DFT results

Ge(110), with one H on each top Ge atom, etch step (*Ge)(*GeH)GeCl2 + Cl(g) → (*GeH)GeCl3 + *Ge• (Cl• breaking the Ge-Ge back bond; once the site has reacted with 1 HCl), 1.36 nm² cell | r²SCAN+rVV10 (remark: not checked against measurements; without the halogen atom's spin-orbit coupling) | ΔE from the separated reactants to the product -2.69 eV